| Crystal | Symmetry | System | Functional | Remark | Result |
|---|---|---|---|---|---|
| MoP (molybdenum monophosphide) | #187 | - | optB88-vdW//rev-vdW-DF2 | not checked against measurements | ΔHf(298 K) from Mo(s) and P(s, black), harmonic approximation -0.634 eV/atom |
| clean (110) surface of RuAl | - | Si atom (bonded to O and 3 C) of intact adsorbed SiMe3(OMe), coverage 1.00 per nm² | r2SCAN ΔSCF on r2SCAN+rVV10 geometries | not checked against measurements; at best metastable, as a reacted form is lower; the hole is probably overscreened in this small cell | core-level Si 2p3/2 binding-energy shift (relative to Si bonded to O and 3 C in gaseous SiMe3(OMe), after adding the adsorbate-free surface's work function) -0.07 eV; final-state (screening) part of the Si 2p3/2 shift (relative to Si bonded to O and 3 C in gaseous SiMe3(OMe), after adding the adsorbate-free surface's work function) -1.69 eV |
| amorphous SiO2 with 4.1 OH/nm² | - | reaction O-[C4H12NSi]* + MoO2Cl2 → O-MoOCl2(O[C4H12NSi])* at a full inhibitor layer of bis(dimethylamino)dimethylsilane (bound by SiMe2(NMe2)2 + H* → SiC4H12N* + C2H7N; 2.1 per nm²), 1.45 nm² cell | rev-vdW-DF2//r2SCAN+rVV10 | not checked against measurements; one patch of a glass that a learned potential made; the slab has a lower form | transition-state energy relative to the separated reactants 1.25 eV; transition-state energy relative to the adsorbed state 2.00 eV; adsorbed-product state energy with respect to the isolated reactants -0.20 eV |
| CuAl2 (copper dialuminide) | #140 | bromine trapped by the copper vacancy, Br next to 6 Al and 2 Cu, one Al atom moved from its own site to a site of Cu | RPBE on rescaled r2SCAN geometries | not checked against measurements; the small cell strains the interstitial, raising its energy | binding energy of interstitial bromine to the vacancy excluding ZPE (positive for attraction) 1.07 eV; zero-point-corrected vacancy binding energy E_bind of interstitial Br (ZPE from r2SCAN, positive when binding is favorable) 1.08 eV |
| Al3Ta (tantalum trialuminide) | #139 | random substitution of aluminum by tantalum, D022 structure, 6.2 per 100 lattice sites, or 8% of the Al sites | GGA-PBEsol | - | shortest Ta–Ta distance 2.64 angstrom; smallest separation between any tantalum atom and its nearest aluminum neighbour 2.67 angstrom; shortest Al–Al distance 2.66 angstrom |
| an isolated pair of neutral Ti and Cd atoms | - | lowest electronic state found | scalar-relativistic r2SCAN | - | highest occupied molecular orbital energy at a separation of 1.3 Å -3.79 eV; highest occupied molecular orbital energy at a separation of 1.4 Å -3.54 eV; highest occupied molecular orbital energy at a separation of 1.5 Å -3.89 eV; highest occupied molecular orbital energy at a separation of 1.6 Å -3.83 eV; highest occupied molecular orbital energy at a separation of 1.8 Å -3.77 eV; highest occupied molecular orbital energy at a separation of 2 Å -3.77 eV |
| gaseous Hf(NMe2)(OH)3 | - | - | PBE0-D3(BJ) | - | central-atom-to-ligand Hf-N distance 2.021 angstrom; central-atom-to-ligand Hf-O distance 1.931 angstrom; IAO net atomic charge on the central hafnium atom 1.59 e; Bader partial charge on the Hf centre 2.65 e |
| ZnInGaO4 (IGZO) | #160 | vanadium at the zinc position | DD-RSH-CAM | less sure for a partly filled d or f shell; the host's gap may be too wide; this method missed its lab check | E(+2/+3) - E_VBM 2.04 eV; E_CBM - E(+2/+3) 2.42 eV; E(+1/+2) - E_VBM 2.56 eV; E_CBM - E(+1/+2) 1.91 eV |